Simulation summary

formula & space group & system & theory & remark & result \\
\hline
barium hexaselenodiphosphate(IV) & P2$_1$/c & Sb-for-Se substitution, 4e (0.33, 0.52, 0.26) & HSE06 hybrid DFT & - & transition level above valence band (0/-1) 1.35 eV; transition level below conduction band (0/-1) 1.78 eV \\
CaPdP$_2$O$_7$ & Imma & interstitial Pd & HSE06 hybrid DFT & further charges may be stable & transition level above valence band (+1/0) 1.01 eV; transition level below conduction band (+1/0) 1.37 eV \\
SrLaAgSe2S & Cmcm & Fe on La's site & HSE06 hybrid DFT & - & transition level above valence band (+1/0) 0.15 eV; transition level below conduction band (+1/0) 2.16 eV; transition level above valence band (0/-1) 0.77 eV; transition level below conduction band (0/-1) 1.54 eV \\
InAl$_4$Sb$_5$ & Imm2 & C-for-Sb substitution, Wyckoff 4d, x = 0, y = 0.3, z = 0.25 & HSE06 hybrid DFT & - & transition level above valence band (0/-1) 0.03 eV; transition level below conduction band (0/-1) 1.57 eV \\